{"formula": "Au1 Rh2 V2", "sg": "#127", "xc": "r2SCAN meta-GGA", "electric field gradient V_zz at Au [×10²¹ V/m²]": 7.19, "η of the EFG at Au": 0.00, "magnitude of the Au quadrupole coupling constant [MHz]": 95.1, "highest Au NQR frequency [MHz]": 47.6}
{"formula": "Fe1 Ti8 Zn3", "sg": "#123", "xc": "r2SCAN meta-GGA", "electron count per formula unit in the interstitial region": 0.67}
{"formula": "rhombohedral barium titanium oxide", "case": "Ni substituting for Ti, at the chemical potential limit most favorable to the defect", "xc": "r2SCAN with HSE06 band edges", "formation energy (charge +2, Fermi level at VBM) [eV]": 0.18}
{"formula": "Mn1 Rh6 Ru1", "sg": "#123", "xc": "r2SCAN + SOC", "m_L(Mn) with spins along the a direction [Bohr magnetons]": 0.024, "orbital moment of Mn for c-axis magnetisation [Bohr magnetons]": 0.024}
{"formula": "Ba2 Ir1 O5", "sg": "#62", "xc": "r2SCAN meta-GGA", "electric field gradient V_zz at Ir [×10²¹ V/m²]": -21.3, "η of the EFG at Ir": 0.02, "magnitude of the Ir quadrupole coupling constant [MHz]": 420, "highest Ir NQR frequency [MHz]": 210}
{"formula": "Ca2 Cu4 Ge3 Pt1", "sg": "#115", "xc": "r2SCAN meta-GGA", "electric field gradient V_zz at Pt [×10²¹ V/m²]": 5.89, "η of the EFG at Pt": 0.00}
{"formula": "Al1 In1 O2", "sg": "#166", "xc": "r2SCAN meta-GGA", "magnitude of the Al quadrupole coupling constant [MHz]": 4.47, "highest Al NQR frequency [MHz]": 1.34}
{"formula": "In2 P4 Sr3", "sg": "#58", "xc": "HSE06 + SOC", "undoped electrical conductivity over relaxation time at 600 K [×10¹⁸ per Ω m s]": 8e-06}
{"formula": "Co2SbTe3", "sg": "Pm", "xc": "r2SCAN + SOC", "μ_orb of Sb (spins ∥ b) [Bohr magnetons]": -0.001, "local orbital moment on Sb with [1 0 0.85] as the spin quantisation axis [Bohr magnetons]": 0.006}
{"formula": "Sr3In4Pb", "sg": "Cmcm", "case": "electrons", "xc": "HSE06 + SOC", "maximum power factor divided by relaxation time at 600 K [×10¹⁰ W/(m K² s)]": 2.5, "maximum power factor divided by relaxation time at 900 K [×10¹⁰ W/(m K² s)]": 3.1}
{"formula": "Ni3Sn4 (100) (C2/m) on HfSiS (001) (P4/nmm)", "xc": "r2SCAN+rVV10", "remark": "the work of separation and contact potential missed their lab checks", "W_sep [J/m^2]": 0.95, "work function of Ni3Sn4 minus that of HfSiS [eV]": -0.32}
{"formula": "C8H12Br4Se", "sg": "#2", "xc": "r2SCAN+rVV10 shifted to the HSE06 gap", "Abbe number (ν_d)": 11}